First-principles data

r2SCAN predicts that Pd2Cu3In (space group P-62m, #189) has a basal-plane ρe-ph at 300 K of 5.774 micro-ohm cm, a ρph(300 K) along c of 5.976 micro-ohm cm, an EPC constant λ of 0.276 and an electronic MFP λe (T = 300 K) of 15.54 nm.